First-principles data

## manganese cobalt germanide (Mn2CoGe) in #216, under +3% shear between [110] and [001]
DFT-PBEsol results
remark: doubtful
lowest Γ-point phonon frequency excluding acoustic modes (imaginary reported as negative): 209.6 cm⁻¹

## Pd3Mg in I4/mmm
HSE12s results
lowest Γ-point phonon frequency excluding acoustic modes (imaginary reported as negative): 125.9 cm⁻¹

## Nb-Mo compound Nb6Mo in #12
MACE-MPA-0 (machine-learned potential) results
lowest Γ-point phonon frequency excluding acoustic modes (imaginary reported as negative): 102.7 cm⁻¹

## MgZr2Ti in P4/mmm
MACE-MPA-0 (machine-learned potential) results
lowest Γ-point phonon frequency excluding acoustic modes (imaginary reported as negative): 103.3 cm⁻¹

## chalcopyrite cadmium tin phosphide in #122, under +4.5% shear between [110] and [001]
DFT-HSE06 results
lowest Γ-point phonon frequency excluding acoustic modes (imaginary reported as negative): 62.13 cm⁻¹

## HfMoCu in P4/nmm
DFT-HSE06 results
lowest Γ-point phonon frequency excluding acoustic modes (imaginary reported as negative): 73.42 cm⁻¹

## YLu2F3Br6 in #12, under uniaxial strain of -1% in the [001] direction
rVV10 results
lowest Γ-point phonon frequency excluding acoustic modes (imaginary reported as negative): 40.82 cm⁻¹

## AgF2H in P63/mmc, +4.5% shear strain between [1-100] and [0001]
DFT-PBEsol results
lowest Γ-point phonon frequency excluding acoustic modes (imaginary reported as negative): 24.47 cm⁻¹
mean high-frequency relative permittivity: 2.483
n_avg (long-wavelength limit, mean over directions): 1.576